First-principles data

Calculations on monoclinic ordered Hf<sub>0.5</sub>Zr<sub>0.5</sub>Se<sub>1.5</sub>Te<sub>0.5</sub> (#6) with PBE+D3(BJ) yield an energy of formation of -1.21 eV per atom. With PET-OMat-S (machine-learned potential), we obtain for Vac<sub>Ge</sub> (q = 0) (site 1 of 2) in monoclinic SnGeSiN<sub>4</sub> (#6) (28-atom supercell, referenced to the pure elements) a defect formation energy of 8.45 eV. Calculations on the (11-20) surface of Pb3SSeTe (P3m1) (6.4 Å film) with PBEsol (remark: doubtful: it includes the strain energy of another functional's geometry) yield a surface energy of 0.52 J/m². With PBEsol, we obtain for KInS2 (R-3m) a computed smallest direct gap of 2.006 eV.